{"formula": "polar o-phase (Pca21) ZrO2 (001) film with 6 layers of metal ions and vacuum on both sides", "case": "polar axis c, 1×2 cell, 2 OH⁻ on the positive face and 2 H⁺ on the negative face, co-doped with 1 La for Zr and 1 F for O per 53 Å² cell, dopants in the outermost cation layer at the negative face", "xc": "PBEsol on r2SCAN+rVV10 geometries", "remark": "the same calculation in r2SCAN+rVV10 missed its lab check; includes a rearrangement of a face with the dopants in the middle", "segregation energy from the film's middle (negative if favorable) [eV per La]": -1.451}